{"formula": "bare Cu(111)", "case": "O atom (in Cl2OP; bonded to P, and to Cu of the surface) of reacted POCl3 (split into Cl2OP (on Cu) and Cl (on Cu)), coverage 1.14 per nm²", "xc": "RPBE ΔSCF on r2SCAN+rVV10 geometries", "remark": "its lab check passed, but had no case like this; other products may be lower", "O 1s core-electron binding energy (CEBE) from E_F on a scale anchored to one measured line [eV]": 530.38}
{"formula": "clean anatase TiO₂(101) surface", "case": "ordered monolayer of the phosphonic acid C8H19O3P (R-PO(OH)2 → RPO3H* + H*, R = octyl, H* on a surface anion), areal density 5.17 nm⁻², 2-molecule supercell", "xc": "rev-vdW-DF2", "remark": "protons moved, so the layer isn't quite the equation's product", "count of tail torsion angles in the gauche state [per cell]": 0, "mean number of surface anchoring bonds [per molecule]": 1, "average adsorbate–substrate bond length d(O–Ti) [angstrom]": 2.06}
{"formula": "aqueous conversion of [Mo(OH)4(H2O)2] (distorted octahedral, triplet) to [MoO(OH)2(H2O)2] (square pyramidal, singlet)", "case": "any H2O consumed or released counted as liquid water", "xc": "ωB97M-V/SMD//B3LYP-D4 with no outer waters", "remark": "not checked against measurements", "standard Gibbs free energy change at 25 °C [kJ mol⁻¹]": 14.5}
{"formula": "monoclinic zirconium dioxide", "sg": "P2₁/c, #14", "case": "Hg(Zr), spin-polarized, total moment 0 μB at charge state +2 and 1 μB at charge state +1", "xc": "r2SCAN", "remark": "the host itself traps this carrier about as well; this method missed its lab check", "ε(+/2+) − E_v [eV]": 0.11, "E_c − ε(+/2+) [eV]": 4.04}
{"formula": "Si-Si bond cleavage in Si(OH)F₂-SiH₃ (a cluster model of silicon) by OH⁻ in aqueous solution", "case": "3 additional explicit water molecules, 1 M etchant, associative mechanism", "xc": "PBE0-D3(BJ)/SMD//B3LYP-D4", "remark": "this method missed its lab check", "Δ‡G at 25 °C (greatest increase from the reactants or any preceding local minimum) [kJ mol⁻¹]": 50.1, "log10 of the Eyring rate constant per bond (s⁻¹) at 25 °C and 1 M etchant": 4.0}
{"formula": "surface reaction CO₂_ads → CO_ads + O_ads on Al₃Sc(111), Al/Sc termination", "xc": "rev-vdW-DF2", "remark": "this method missed its lab check", "energy barrier for the surface reaction from the adsorbed initial state [eV]": 0.34, "apparent activation barrier, referenced to the gas-phase reactant [eV]": -0.89}
{"formula": "amorphous Ta₂O₅ with 4.7×10¹⁴ OH/cm²", "case": "reaction O-H* + Si(nPr)(OMe)3 → O-Si(nPr)(OMe)2* + MeOH (Si(nPr)(OMe)3 = trimethoxy(propyl)silane), surface cell area 1.27 nm²", "xc": "ωB97M-V//r2SCAN+rVV10", "remark": "r2SCAN+rVV10 missed its lab check on barriers; one patch of a glass that a learned potential made; the saddle may be that of another motion; the slab has a lower form", "barrier height measured from the adsorbed state [eV]": 1.33, "transition-state energy relative to the separated reactants [eV]": -0.41}
{"formula": "polar orthorhombic hafnia", "sg": "Pca2₁, #29", "case": "Hᵢ, spin-polarized, total moment 0 μB at charge state +1 and 1 μB at charge state 0", "xc": "HSE06", "remark": "one charge is never the lowest (negative U); from an extrapolated curve; such values missed their lab check", "lattice relaxation energy in charge state 0, starting from the relaxed structure of charge state +1 [eV]": 1.30, "electron–phonon coupling strength (Huang–Rhys factor) in charge state 0, from the geometry of charge state +1": 30}
{"formula": "ruthenium", "sg": "Fm3̄m, #225", "case": "slip by 1/6[112̄] on the (111) plane, ε_⊥ = −3% (tension positive), energies as enthalpies at the resulting constant normal stress", "xc": "r2SCAN", "remark": "not checked against measurements", "unstable SFE with out-of-plane relaxation only [mJ/m²]": 629, "fractional slip displacement at the energy maximum, relaxed only along the plane normal": 0.45, "ideal shear strength (atoms relaxed only normal to the slip plane) [GPa]": 13.93, "generalised stacking fault energy at complete slip, with relaxation restricted to the normal direction [mJ/m²]": -830}
{"formula": "gaseous ReO2(NMe2)", "case": "name: (dimethylamido)dioxorhenium", "xc": "ωB97X-D3(BJ)", "Hirshfeld atomic charge of Re [e]": 0.53, "Hirshfeld charge on each O atom [e]": -0.32, "net charge on the dimethylamino ligand from Hirshfeld population analysis [e]": 0.11}
{"formula": "adsorbate-free, SrO-terminated (001) slab of tetragonal SrTiO₃", "case": "etch step *OH + *OH → *O + H2O(g) (H2O forming from OH and a neighbouring OH; once the site has reacted with 2 HBr), 1.21 nm² supercell", "xc": "r2SCAN+rVV10", "remark": "not checked against measurements; the initial surface may have a lower form", "ΔE_rxn (to separated products) [eV]": 1.52}
{"formula": "gaseous Zr(C5H15N2Si)3Cl (C5H15N2Si has SMILES CN(C)[N-][Si](C)(C)C)", "case": "from the crystal with space group P21/c, 4 formula units per primitive cell", "xc": "rev-vdW-DF2", "dipole moment [D]": 7.12, "mean Zr–Cl bond distance [angstrom]": 2.474, "mean Zr–N bond distance [angstrom]": 2.218}